DFT results

- yttrium fluorocarbonate (P-62m): r²SCAN density ρ 4.30 g/cm^3
- AuNd2P2O (C2/m): r²SCAN density ρ 7.72 g/cm^3
- Al4Ir2Fe (R-3m): r²SCAN density ρ 8.89 g/cm^3
- Sn3Ni4La2Sb (P-4m2): r²SCAN density ρ 8.09 g/cm^3
- ZnBiF5 (C2/c): r²SCAN density ρ 5.67 g/cm^3
- Sc2(CO3)3 (I213): r²SCAN density ρ 2.63 g/cm^3
- CsMoP2O7 (P21/c): r2SCAN+U density ρ 4.00 g/cm^3
- NiTeO2 (P1): r2SCAN+U density ρ 5.45 g/cm^3, ΔEf with SOC -0.852 eV/atom
- AuPd2Sc2 (P4/mbm): r²SCAN (remark: elastically unstable) density ρ 9.15 g/cm^3
- MgZnMn4S8 (I-4m2): r²SCAN (remark: elastically unstable) density ρ 3.57 g/cm^3
- Ca5CuO6 (C2/m): r²SCAN density ρ 3.81 g/cm^3
- Ca2FeB2O6 (C2/m): r2SCAN+U density ρ 3.62 g/cm^3